DFT results

When the reaction O-AlCl2* + H2O2 → O-AlCl(OOH)* + HCl (co-reactant's ligand exchange; following O-H* + AlCl3 → O-AlCl2* + HCl; the grafted Al is bonded to one O and one OH of the surface) on (101) surface of α-cristobalite SiO2 with 4.9 Q³ silanols per nm² (1.63 nm² cell) is calculated with r²SCAN+rVV10 (remark: charges from the smooth valence density), the QTAIM charge on the reacting Al atom at the transition state is 2.47 e, the QTAIM charge on the reacting Cl atom at the transition state is -0.70 e, the QTAIM charge on the reacting O atom at the transition state is -0.84 e and the QTAIM charge on the reacting H atom at the transition state is 0.66 e.